Computed values

CCC on the Si-terminated (10$\bar{1}$2) surface of TaSi$_{2}$ | RPBE//rev-vdW-DF2 (remark: the same calculation in rev-vdW-DF2 missed its lab check; the surface itself rearranges) | formation energy (against CH4(g) and H2(g)): 5.27 eV
clean Si(001)-2×1, reaction AsH3(g) → AsH2* + H* (dissociative adsorption; AsH2 goes to the Si atom and H to the Ge atom) at neighbouring atoms of two dimers in one row (bare Si and bare Ge), 2.36 nm² cell | r²SCAN+rVV10 (remark: this method missed its lab check on barriers; a state with two lone dangling bonds may have a lower, spin-polarized form) | activation barrier (from the adsorbed state): 0.37 eV | transition-state energy (relative to the separated reactants): -0.61 eV | reverse barrier: 1.33 eV